We ran r2SCAN on HSE06 geometries on a germanium substitutional next to a gold substitutional in Si (elemental silicon) (charge 0, spin 3/2, about C3v symmetry, nucleus: Si with 3 Si at 2.35 Å and 1 Ge at 2.38 Å, 3.96 Å from the atom with the most spin, mean of 3 alike) (remark: the ground state is unsure; the isotropic part lacks core polarization) and found that its isotropic hyperfine constant a(²⁹Si) is -4.88 MHz and its A_dip(²⁹Si) (A∥ = A_iso + 2A_dip) is -1.49 MHz.
We ran r2SCAN on HSE06 geometries on interstitial fluorine next to boron at the silicon position in 4H-carborundum in P6_3mc (4H polytype, charge -1, spin 1/2, on the quasi-cubic site of Si, about C1 symmetry, nucleus: Si with 4 C at 1.83 to 1.91 Å, 1.83 Å from the atom with the most spin) (remark: this charge is never the stable one; the isotropic part lacks core polarization) and found that its isotropic hyperfine constant a(²⁹Si) is -25.8 MHz and its A_dip(²⁹Si) (A∥ = A_iso + 2A_dip) is -0.95 MHz.